DFT results

| Crystal | Symmetry | Case | Method | Lowest ω_opt(Γ) (< 0 if imaginary) [cm-1] |
|---|---|---|---|---|
| ordered Hg0.2Cd0.8S0.2Te0.8 | R3m, #160 | -0.8% equibiaxial strain in (0001) | MACE-MPA-0 (machine-learned potential) | 18.90 |
| As2Te2Se | Immm, #71 | - | r2SCAN | -112.3 |